Crystal; System; Method; Remark; Isotropic ¹¹⁵In hyperfine coupling [MHz]; Principal ¹¹⁵In hyperfine value (smallest in size) [MHz]; Principal ¹¹⁵In hyperfine value (middle in size) [MHz]; Principal ¹¹⁵In hyperfine value (largest in size) [MHz]
amorphous InGaZnO4 of low density (4.75 g/cm³); "In atom (neighbours O at 2.05, 2.09, 2.10 and 2.11 Å; nearest metal Ga at 2.96 Å; 2.01 Å from the defect) at an O vacancy (charge +1; the missing O was bonded to 3 In; nearest metals In at 1.8 Å, In at 2.0 Å, In at 2.2 Å, Zn at 3.2 Å and Zn at 3.4 Å)"; HSE06 on r2SCAN geometries; "not checked against measurements; a learned potential made the glass; this method's Ga and In couplings were 30 to 70% too small in two measured radicals; the isotropic part lacks core polarization; this form is never the stable one in HSE06"; 541; 501; 504; 617